WTiMnO6 [P-31c, No. 163] by r²SCAN+U -> mean electron effective mass 4.10 m_e
Zn2IrNi [P4/mmm, No. 123] by r²SCAN -> interband ε2 (3 eV) 9.2, interband ε2 (5 eV) 7.2